Calculated properties

## rock-salt calcium polonide, temperature: 300, mass of: Po, mass: 40.0
Boltzmann equation in r2SCAN, with Po's mass set to 40 results
average lattice thermal conductivity at 300 K (BTE, r2SCAN) with the atomic mass of one element changed: 12.92 W m⁻¹ K⁻¹
r2SCAN Boltzmann-transport lattice thermal conductivity κl along the best-conducting direction at 300 K after mass substitution on one element: 12.92 W m⁻¹ K⁻¹
lattice thermal conductivity along the least conductive direction at 300 K (BTE, r2SCAN, one element's atomic mass modified): 12.92 W m⁻¹ K⁻¹
ratio of maximum to minimum directional lattice thermal conductivity at 300 K from the Boltzmann transport equation with r2SCAN and an altered atomic mass for one element: 1.00
r2SCAN BTE isotope-pure κph at T = 300 K, averaged over directions, with one element assigned a different mass: 13.14 W m⁻¹ K⁻¹
mean relative phonon linewidth at 300 K (BTE, r2SCAN, one element's mass changed): 1.14 %